Calculated properties

Tl6SiGeF14 (Cmmm), at 6 GPa | DFT-r2SCAN | reciprocal of the direction-averaged inverse hole effective mass: 1.048 mₑ
Be3ZnSSe3 (R3m, rhombohedral) | DFT-PBE | me*: 0.42 mₑ
HfTi3N2 (Pmn21), -2.4% biaxial strain in the (001) plane | DFT-r2SCAN | lattice parameter along the a axis: 3.010 Å | lattice constant b: 9.832 Å | c-axis lattice parameter: 5.180 Å | theoretical density: 7.583 g/cc | average nearest-neighbor distance: 2.082 Å | distance from titanium to the closest atom in its first coordination shell: 2.058 Å
YHfC2 (R-3m, rhombohedral), using the YNbC2 cell parameters | DFT-PBEsol | average nearest-neighbor distance: 2.309 Å | average nearest-neighbor distance at the 6-coordinate Hf site: 2.269 Å